First-principles data

According to DFT (r2SCAN), a (001)-oriented surface of tetragonal ordered W$_3$Ge$_{0.5}$Si$_{0.5}$ (space group #99) (remark: on the Si side of (001), with the saddle 0.03 eV below the gas) has a dissociative adsorption barrier of gas-phase H$_2$O (r2SCAN) of 0.00 eV.